Computed values

[HSE06 on r2SCAN geometries] low-density a-InGaZnO4 (ρ = 5.24 g/cm³), O atom (bonded to 1 Ga and 2 Zn; 3.78 Å from the defect) at an O vacancy (charge +2; the missing O was bonded to 2 Ga and 1 Zn; nearest metals Ga at 2.2 Å, Zn at 2.3 Å, Ga at 2.6 Å, Zn at 3.0 Å and Ga at 3.3 Å) (remark: such values missed their lab check; a learned potential made the glass; the structure isn't a minimum in HSE06; includes a lasting rearrangement of the glass): ¹⁷O QCC (C_Q) = 5.78 MHz